Calculated properties

Ga2Sc2LuN5 [R-3m, no. 166] | DFT (PBEsol) | elastic Debye temperature 549.8 K
perovskite NiLaO3 [R-3c, no. 167] | hybrid DFT (HSE06) | density of states within about 0.2 eV of the Fermi level 0.233 states/eV per atom
ordered ZnS0.5Te0.5 [R3m, no. 160] | DFT (r2SCAN) | volume 23.9 Å³/atom
YCsS2 [P6_3/mmc, no. 194] | DFT (PBEsol) | volume 27.9 Å³/atom
Au6PdHg [I4/mmm, no. 139] | DFT (PBEsol) | calculated band gap 0.00 eV
SnAg2STeSe [Cc, no. 9] | DFT (r2SCAN) | mean distance from Se to its 4 nearest neighbours 2.632 Å | mean distance from Te to its 4 nearest neighbours 2.775 Å
cubic CaSiO3 perovskite [Pm-3m], +1.5% biaxial strain in the (110) plane | DFT (r2SCAN) (remark: without LO-TO splitting) | highest zone-center phonon 727 cm-1
TlHF2 [R-3m], +1% uniaxial strain along [0001], other dimensions held | DFT (r2SCAN) | lowest optical phonon at the zone centre (negative if imaginary) 47.05 cm⁻¹ | mean electronic relative permittivity 2.362 | long-wavelength refractive index (mean over directions) 1.537 | birefringence (extraordinary less ordinary index) -0.021
In3GaSe2S2 [Cm], at 3 GPa | r2SCAN+D3(BJ) | lattice constant a 11.41 Å | lattice constant b 3.895 Å | lattice constant c 8.573 Å | density 5.939 g/cm³ | mean distance to the nearest neighbour 2.510 Å | shortest distance from Se to its first shell of neighbours 2.455 Å
Mg2CoAl3 [P63/mmc] | optB86b-vdW | formation energy -0.20 eV/atom
cinnabar (HgS) [P3221], +1.5% shear strain between [0001] and [1-100] | rVV10 | calculated smallest direct gap 1.163 eV [measured: unstrained HgS (P3121): band gap 2.0 eV (red form)]
ordered Si0.5Ge0.25Sn0.25 [P3m1, no. 156], -1% biaxial strain in the (10-10) plane | WC (remark: doubtful: the average over energy may be far from the value at the Fermi level itself, and can even change the other way) | density of states within about 0.2 eV of the Fermi level 0.141 states/eV per atom
Rh2MgBaN2 [P4/mmm, no. 123], on the lattice of CaMgRh2N2 | SG4 | density of states within about 0.2 eV of the Fermi level 0.678 states/eV per atom
Ti6N [P-31m, no. 162] | GFN1-xTB (tight binding) | lowest optical phonon at the zone centre (negative if imaginary) 162.7 cm⁻¹
InBiS3 [Cmc21] | rVV10 | lowest optical phonon at the zone centre (negative if imaginary) 20.08 cm⁻¹
ordered Sn0.25Si0.75STe [P1, no. 1] | r2SCAN+rVV10 | energy of mixing from SiSTe and SnSTe in the P21/c structure 1.818 meV/atom